Simulation summary

Q: What does ωB97M-V/SMD//B3LYP-D4 give for the first intermediate in the aqueous cleavage of the Si-Si bond of Si(OH)3-SiH2F (a cluster model of silicon) by HF2⁻ (3 further explicit waters, etchant at 1 mol/L, associative path; at this point: adduct)?
A: The bond order (Wiberg) of the Si–Si linkage to the departing fragment is 0.84, the intrinsic atomic orbital (IAO) charge on the Si center is 1.55 e, the leaving-silicon IAO charge is 0.76 e and the Wiberg bond order of the new Si–F bond is 0.40.

Q: What does r2SCAN-D4/SMD//B3LYP-D4 give for the aqueous cleavage of the Si-N bond of Si(SiH3)3-NHSiH3 (a cluster model of silicon-rich nitride) by acid hydrolysis with H3O⁺ (3 further explicit waters, etchant at 1 mol/L, associative path) (remark: this method missed its lab check; in ωB97M-V/SMD it lies below a neighboring minimum, so is no barrier from that side)?
A: The Gibbs energy of the Si–N cleavage/H-transfer transition state TS2 at 25 °C relative to the reactants at infinite separation is 29.5 kJ/mol.

Task: estimate the r2SCAN on HSE06 geometries result for N(O)-Mg(Al) in alpha-alumina (space group R-3c) (charge -1, spin 1/2, about C1 symmetry, nucleus: N with 3 Al at 1.86 to 1.96 Å and 1 Mg at 2.18 Å, part of the defect and with the most spin) (remark: in a test radical the isotropic part was over 25% off the all-electron value).
Answer: a_iso(¹⁴N) 43.7 MHz and dipolar hyperfine coupling T of ¹⁴N (A∥ = A_iso + 2T) 39.0 MHz

Task: estimate the HSE06 result for the Re(Al) defect in Al4AsSb3 (space group P-43m) (an ordered alloy) (remark: spin-orbit coupling matters here, and is left out; less sure for a partly filled d or f shell).
Answer: ε(0/+1) − Ev 0.35 eV, Ec − ε(0/+1) 1.07 eV, ε(-1/0) − Ev 1.21 eV and Ec − ε(-1/0) 0.22 eV

Task: estimate the rev-vdW-DF2 result for the elementary step C2H4* → 2 CH2* on HfSi(210) with Si termination (indexed with b < c < a) (remark: this method missed its lab check).
Answer: activation energy from the adsorbed reactant 1.24 eV and transition-state energy referenced to the vapor-phase reactant 0.41 eV

Task: estimate the LAK ΔSCF on r2SCAN geometries result for an O atom (neighbours In at 2.06 Å (which has 5 O), In at 2.09 Å (6 O), In at 2.09 Å (6 O); 2.95 Å from the defect) at an O vacancy (charge 0; the missing O was bonded to 4 In; nearest metals In at 1.7 Å, In at 2.0 Å, In at 2.5 Å, In at 2.9 Å and Zn at 3.7 Å) in a-InGaZnO (In:Ga:Zn = 10:1:1) (remark: not checked against measurements; a learned potential made the glass).
Answer: O 1s BE shift vs. mean O BE of the defect-free film 0.01 eV

Task: estimate the r2SCAN+rVV10//rev-vdW-DF2 result for the reaction AlH2I* → AlH2* + I* on Al-terminated NiAl(100) (remark: the same calculation in rev-vdW-DF2 missed its lab check).
Answer: activation energy from the adsorbed reactant 0.12 eV and transition-state energy referenced to the vapor-phase reactant -3.05 eV

Task: estimate the rev-vdW-DF2 result for breakdown of Ir(CH2CHCH)(CO)3 already adsorbed on iridium (100) into Ir(CO)3* and CH2CHCH* (remark: this method puts whole depositions too far uphill).
Answer: ΔE of reaction with adsorbates at infinite separation -0.39 eV

Q: What does r2SCAN+rVV10 give for a shorted capacitor of wurtzite Al0.67Sc0.33N (0001) on Mo(110) and under Al(111) (8 cation planes thick, ordered alloy with zigzag chains of the rarer cation, bcc Mo and fcc Al strained to fit the film, abrupt single-domain model, polarized away from the top interface, planes counted from the interface that the polarization points away from) (remark: not checked against measurements; an electrode reconstructed)?
A: The layer-resolved density of states at EF for cation layer 1 is 0.026 per eV per cation, the layer-resolved density of states at EF for cation layer 2 is 0.0031 per eV per cation, the layer-resolved density of states at EF for cation layer 3 is 0.00045 per eV per cation, the layer-resolved density of states at EF for cation layer 4 is 9.9e-05 per eV per cation, the layer-resolved density of states at EF for cation layer 5 is 0.00026 per eV per cation and the layer-resolved density of states at EF for cation layer 6 is 0.0013 per eV per cation.

Task: estimate the r2SCAN on HSE06 geometries result for N(O)-La(Zr) in HfZrO4 (HZO) (space group Pc) (polar orthorhombic phase, Hf and Zr in alternate (001) planes, charge +1, spin 1/2, on the O site with 2 Hf and 2 Zr at a mean 2.19 Å, about C1 symmetry, nucleus: O with 2 Zr at 2.01 to 2.24 Å and 1 Hf at 2.10 Å, 2.63 Å from the atom with the most spin).
Answer: ¹⁷O quadrupolar coupling constant CQ 1.53 MHz and local spin population from Voronoi analysis 0.030 electrons

Task: estimate the r2SCAN+rVV10 result for a C atom (in C7H9; bonded to 3 C, and to Ru of the surface) of the adsorbed product of the step Ru(EtCp)2 → Ru(EtCp)* + EtCp* on clean Ru(0001) surface (coverage 0.99 per nm²) (remark: the product may have lower forms).
Answer: smallest bond length d(C–C) 1.43 Å, upper end of the C–C bond-length range 1.50 Å, r(C_ads–Ru_surf) 2.54 Å and Δz above the uppermost heavy atom of the adsorbate-free surface 2.2 Å

Task: estimate the DD-PBE0 on r2SCAN geometries result for an extra Rh atom in amorphous ZnSnO3 (charge -1, Fermi level at mid-gap, mean over cells' lowest sites) (remark: not checked against measurements; a learned potential made the glass; charge or spin leaves the guest in some cells; an electronic state is unsure).
Answer: solution energy (atomic Rh reference) -1.31 eV